First-principles data

[DFT-r2SCAN] Ag2CuP2O7 (#15): dNN(P–O) = 1.50 Å, dNN(Cu–O) = 1.92 Å, dNN(Ag–O) = 2.30 Å
[DFT-r2SCAN] YPdGa2Al (I-4m2): Ga–Ga nearest-neighbor distance = 2.42 Å, dNN(Ga–Al) = 2.55 Å, dNN(Pd–Ga) = 2.55 Å, dNN(Y–Ga) = 3.10 Å
[r2SCAN+rVV10] CsPdScCl6 (#149): dNN(Sc–Cl) = 2.49 Å, dNN(Pd–Cl) = 2.52 Å, dNN(Cs–Cl) = 3.42 Å
[DFT-r2SCAN] Sr3Au4In7 (C2/m): dNN(Au–In) = 2.80 Å, dNN(Sr–Au) = 3.34 Å
[DFT-r2SCAN] CaMg4Cu2 (#65): Cu–Cu nearest-neighbor distance = 2.37 Å, dNN(Mg–Cu) = 2.68 Å, dNN(Ca–Cu) = 3.26 Å
[r2SCAN+U] NpPuO5 (C2/c): dNN(Np–O) = 1.86 Å, dNN(Pu–O) = 1.96 Å
[DFT-r2SCAN] Mg2MnPd4Sb (#166): dNN(Mg–Pd) = 2.67 Å, dNN(Mn–Pd) = 2.72 Å, dNN(Pd–Sb) = 2.77 Å
[DFT-r2SCAN] La3Cu2Zn3 (#63): dNN(Cu–Zn) = 2.52 Å, dNN(La–Cu) = 2.99 Å, dNN(La–Zn) = 3.02 Å